Simulation summary

Calculations on Fm-3m LiF(100) on I4/mmm SnF4(001), fit 2 with r²SCAN+rVV10 with HSE06 band edges yield a valence band offset Ev(LiF) − Ev(SnF4) of 3.13 eV and a conduction band offset Ec(LiF) − Ec(SnF4) of 9.44 eV.
Calculations on a film of Fd-3m Si(110) on I-42d AgAlTe2(101) with r²SCAN+rVV10 with HSE06 band edges yield a valence band offset Ev(Si) − Ev(AgAlTe2) of -0.0539 eV and a conduction band offset Ec(Si) − Ec(AgAlTe2) of -0.900 eV.